| Compound | Space group | Method | Result |
|---|---|---|---|
| ULiCsBr6 | P-31c | r2SCAN+U | density-of-states mass of conduction electrons 13 mₑ; 300 K effective density of conduction-band states N_C 1.2e+21 cm⁻³; energy separation to the next conduction band of the same spin 0.00 eV; separation between the spin-up and spin-down conduction band minima 1.01 eV; effective mass of holes 18 mₑ; hole DOS mass m_dh 11 mₑ |
| Y6PtIn2 | P-62m | r2SCAN | indium electric field gradient (V_zz) 18.9 ×10²¹ V/m²; η_Q(In) 0.00; modulus of the indium nuclear quadrupole coupling e²Qq/h 353 MHz; highest nuclear quadrupole resonance frequency of indium 58.8 MHz |
| In12CuLa4 | Im-3m | r2SCAN | volume-normalized absorption cross section of a small nanosphere in water (400–700 nm) 17 μm²/μm³; volume-normalized absorption cross section of a small nanosphere in water (700–1350 nm) 3.2 μm²/μm³ |
| Ga2RhNiSr | I-4m2 | r2SCAN | CIE L* 79; CIE a* 1; colour coordinate b* 5; C* 5 |
| Ni2Mn | Cmcm | r2SCAN | μ_0M_s 1.67 T; degree of spin polarisation at the Fermi energy -40 % |
| CePbKBr6 | P-31c | HSE06 | largest sphere-integrated Ce moment magnitude 0.99 μ_B |
| BiScTe3 | R3m | r2SCAN+rVV10 | VB1–VB2 splitting 0.30 eV |
| ZnNi3Y2Ge4 | P-4m2 | r2SCAN | elastic tensor component C11 204 GPa; elastic tensor component C12 57.0 GPa; elastic tensor component C13 99.4 GPa; elastic tensor component C33 183 GPa; elastic tensor component C44 64.2 GPa; elastic tensor component C66 47.9 GPa |